- C12H14MnN4O14 [P-1, triclinic], at 1 gigapascals: rVV10 maximum site-projected spin moment 3.284 μB
- VAu3 [Pm-3m, cubic]: MACE-MPA-0 (machine-learned potential) (remark: without LO-TO splitting) ω_max(Γ) 135 cm⁻¹
- ordered Sc0.2Al0.8N [Immm, orthorhombic], -3.6% isotropic strain within the (001) plane: LAK effective mass of electrons 0.53 mₑ
- Ag12In3Bi [Im-3m]: PET-OMAD-S (machine-learned potential) polycrystalline longitudinal sound velocity 3.359 km/s, shear sound speed (polycrystalline) 1.388 km/s, Debye characteristic temperature from elastic data 177.7 K
- gamma-SeO2 [Pmc21], +1.8% shear strain between [001] and [100]: PBEsol+D3 computed smallest valence-to-conduction band gap at the same k-point 3.663 eV
- TiAuZn2 [P4/mmm, tetragonal]: r2SCAN DOS within ~0.2 eV of E_F 0.885 states/eV per atom, average Fermi velocity 3.837 10⁵ m/s
- V12GeAs3 [Fm-3, cubic]: vdW-DF3-opt2 formation energy -0.4 eV per atom
- La2Ni4InSi3 [P-4m2, tetragonal]: r2SCAN volumetric mass density 6.919 g/cm3, average nearest-neighbor distance 2.546 angstrom, a 4.167 angstrom, unit cell dimension c 9.837 angstrom, mean distance between the indium site and the 4 closest atoms 2.530 angstrom
- Y3ScGa2Se6 [Cm, monoclinic]: LDA computed band gap 0.0 eV
- Co4Pd [R-3m, rhombohedral], ferromagnetic configuration: optB88-vdW formation energy 0.1 eV per atom
- Chevrel-phase UMo6S8, +3% (10-10) biaxial strain, out-of-plane dimension fixed: SOGGA11 net magnetic moment μ 0.1 μ_B/atom
- Zr4VN5 [R-3m, rhombohedral]: PET-OMAD-S (machine-learned potential) average volume per atom 11 Å³ per atom
- C4H8N2S4 [C2/m, monoclinic]: r2SCAN+D3(BJ) average distance from the S site to its first coordination shell 1.691 angstrom
- oxygen [P42/mnm, tetragonal], at 2 gigapascals: HSE06+D3 a 4.266 angstrom, unit cell dimension c 3.320 angstrom, volumetric mass density 1.759 g/cm3, average nearest-neighbor distance 1.207 angstrom, shortest bond length from O to its first coordination sphere 1.207 angstrom, longest O–neighbour distance in the first coordination sphere 1.207 angstrom; vs measured: O2 (solid) at ambient pressure: density 1.33 g/cm³ (55 K, from structural data)
- C2H6Zn [P21/c, monoclinic], at 2 gigapascals: HSE06+D3 (V − V_0)/V_0 -15.12 %
- LaAlSe2 [Cm, monoclinic]: GW (G₀W₀@r2SCAN) median optical transition energy E_med 4.932 eV